Simulation summary

bare Ru(10-10) following oxygen adsorption, 8.7 × 10¹⁴ cm⁻² O added (0.92 nm² slab cell) was studied in RPBE//r2SCAN+rVV10 (remark: r2SCAN+rVV10 missed its lab check on level shifts; r2SCAN+rVV10's magnetism here may be an artefact), where its E<sub>vac</sub> − E<sub>F</sub> equals 5.83 eV and its Δφ vs. the unmodified surface equals 1.26 eV.
Within rev-vdW-DF2, CH<sub>3</sub>C overlayer on Mo(111) (slab cell with a surface area of 1.2 nm²) is found to have a work function Φ at 4.2 nm⁻² of 3.33 eV, a mean Bader charge per adsorbate at 4.2 per nm² of -1.06 e, a work function Φ at 5.8 nm⁻² of 2.95 eV, a mean Bader charge per adsorbate at 5.8 per nm² of -1.06 e, a work function Φ at 6.7 nm⁻² of 3.05 eV and a mean Bader charge per adsorbate at 6.7 per nm² of -1.00 e.
bare Al(111) following iodine adsorption, 1.2 × 10¹⁴ cm⁻² I added (0.83 nm² slab cell) was studied in rev-vdW-DF2//r2SCAN+rVV10 (remark: r2SCAN+rVV10 missed its lab check on level shifts), where its E<sub>vac</sub> − E<sub>F</sub> equals 4.50 eV and its Δφ vs. the unmodified surface equals 0.26 eV.
Within r2SCAN+rVV10, one Ag atom on free-standing graphene with a four-atom hole (one C and its three neighbours) (where it lands, in a periodic sheet of 68 atoms) is found to have a Φ (atom side) of 4.43 eV.
Within rev-vdW-DF2, molecularly adsorbed 1,3-cyclohexadiene on Ir (211) (1.82 nm² cell, chd: 1,3-cyclohexadiene) is found to have a work function Φ at 2.2 nm⁻² of 3.96 eV, a mean Bader charge per adsorbate at 2.2 per nm² of -0.14 e, a work function Φ at 2.7 nm⁻² of 3.84 eV, a mean Bader charge per adsorbate at 2.7 per nm² of -0.19 e, a work function Φ at 3.3 nm⁻² of 3.88 eV and a mean Bader charge per adsorbate at 3.3 per nm² of -0.22 e.
bare Cu(100) following nitrogen adsorption, 7.9 × 10¹⁴ cm⁻² N added (1.01 nm² slab cell) was studied in RPBE//r2SCAN+rVV10 (remark: r2SCAN+rVV10 missed its lab check on level shifts), where its E<sub>vac</sub> − E<sub>F</sub> equals 4.43 eV and its Δφ vs. the unmodified surface equals 0.09 eV.
Within PBEsol, an isolated [0001] wire in vacuum, 0.85 nm in diameter, of Co (No. 194) (22 atoms/cell) (remark: this method missed its lab check on elements' work functions) is found to have an electron work function of 4.47 eV.
Within PBEsol on rescaled r2SCAN geometries, a free-standing 1.14 nm thick (100) film of Rh (Fm-3m) (6 atomic layers, with 6.9 H atoms/nm² adsorbed in an ordered layer on the top face) (remark: this method missed its lab check on elements' work functions) is found to have a (Φ<sub>top</sub> + Φ<sub>bottom</sub>)/2 of 5.34 eV.
Within r2SCAN on rescaled PBEsol geometries, a free-standing 2.26 nm thick (111) film of Pt (Fm-3m) (10 atomic layers) (remark: this method missed its lab check on elements' work functions) is found to have an electron work function of 5.77 eV.
An isolated [001] wire in vacuum, 0.47 nm in diameter, of NiSi (No. 62) (Ni<sub>4</sub>Si<sub>4</sub> per period, 8 atoms in total) was studied in RPBE on rescaled r2SCAN geometries (remark: this method missed its lab check on elements' work functions), where its electron work function equals 4.52 eV.
A free-standing 0.85 nm diameter [010] nanowire of TiSi (Pnma) (14 atoms per repeat, as Ti7Si7) was studied in r2SCAN (remark: this method missed its lab check on elements' work functions; magnetic here, unlike the bulk, perhaps spuriously), where its electron work function equals 3.81 eV.
TiN(100) + 8.4 Br/nm² (adsorbed on the bare surface) (0.71 nm² slab cell) was studied in rev-vdW-DF2//r2SCAN+rVV10, where its E<sub>vac</sub> − E<sub>F</sub> equals 5.77 eV and its Δφ vs. the unmodified surface equals 2.58 eV.
An isolated [100] wire in vacuum, 0.58 nm in diameter, of RhAl (No. 221) (Al<sub>3</sub>Rh<sub>3</sub> per period, 6 atoms in total) was studied in r2SCAN (remark: this method missed its lab check on elements' work functions), where its electron work function equals 4.01 eV.
A free-standing (001) slab, 2.34 nm thick, of TiSi<sub>2</sub> (No. 70) (cell axes a, b, c in order of increasing length, number of atomic layers: 11) was studied in RPBE on rescaled r2SCAN geometries (remark: this method missed its lab check on elements' work functions), where its electron work function equals 3.51 eV.
Within rev-vdW-DF2, an adlayer of atomic Si on Si-terminated hexagonal MoSi2(10-11) (1.07 nm² cell) (remark: lies above a mixture of thinner and denser layers in rev-vdW-DF2) is found to have a work function Φ at 13.1 nm⁻² of 4.64 eV and a mean Bader charge per adsorbate at 13.1 per nm² of 0.04 e.
Within rev-vdW-DF2, OH-covered Al/Co-terminated CoAl(110) (slab cell with a surface area of 0.91 nm²) (remark: the surface itself rearranges; at best metastable in rev-vdW-DF2) is found to have a work function Φ at 15.4 nm⁻² of 3.00 eV and a mean Bader charge per adsorbate at 15.4 per nm² of -0.83 e.
Within rev-vdW-DF2, an adlayer of atomic Sc on Sc/Si-terminated ScSi(010) (axes c < a < b) (slab cell with a surface area of 1.16 nm²) (remark: at best metastable in rev-vdW-DF2; the program warned about an electronic state) is found to have a work function Φ at 12.0 nm⁻² of 3.33 eV.
single Na atom on suspended single-layer 1H-TaS<sub>2</sub> with one V_S in the top face (binding site reached from above, in-plane periodic sheet, 47 atoms per cell excluding the adatom) was studied in rev-vdW-DF2, where its Φ (atom side) equals 4.94 eV.
Within PBEsol on rescaled r2SCAN geometries, a free-standing 1.29 nm thick (100) film of NiAl (Pm-3m) (9 atomic layers, both faces Al-terminated, with 6.1 H atoms/nm² adsorbed in an ordered layer on the top face) (remark: this method missed its lab check on elements' work functions) is found to have a (Φ<sub>top</sub> + Φ<sub>bottom</sub>)/2 of 4.43 eV.
A free-standing (110) slab, 1.91 nm thick, of IrAl (No. 221) (number of atomic layers N = 9) was studied in RPBE on rescaled r2SCAN geometries (remark: this method missed its lab check on elements' work functions), where its electron work function equals 4.91 eV.
Within r2SCAN, a free-standing (110) slab, 1.9 nm thick, of RuAl (No. 221) (9-atomic-layer slab, ordered N adsorption on the top side at a coverage of 7.9 × 10¹⁴ atoms/cm²) (remark: this method missed its lab check on elements' work functions) is found to have a (Φ<sub>top</sub> + Φ<sub>bottom</sub>)/2 of 5.26 eV.
A free-standing (010) slab, 0.54 nm thick, of PtSi (No. 62) (number of atomic layers N = 3) was studied in RPBE on rescaled r2SCAN geometries (remark: this method missed its lab check on elements' work functions), where its electron work function equals 4.73 eV.
An isolated [100] wire in vacuum, 0.8 nm in diameter, of Mo<sub>2</sub>N (No. 141) (Mo<sub>12</sub>N<sub>6</sub> per period, 18 atoms in total) was studied in PBEsol on rescaled r2SCAN geometries (remark: this method missed its lab check on elements' work functions; partly reconstructed from the ideal cut), where its electron work function equals 3.98 eV.
NO/IrSi(011), Si-terminated (axes b < a < c) (slab cell with a surface area of 1.57 nm²) was studied in rev-vdW-DF2, where its work function Φ at 0.6 nm⁻² equals 5.24 eV, its mean Bader charge per adsorbate at 0.6 per nm² equals -1.66 e, its work function Φ at 2.5 nm⁻² equals 5.77 eV, its mean Bader charge per adsorbate at 2.5 per nm² equals -1.33 e, its work function Φ at 3.8 nm⁻² equals 6.00 eV and its mean Bader charge per adsorbate at 3.8 per nm² equals -1.22 e.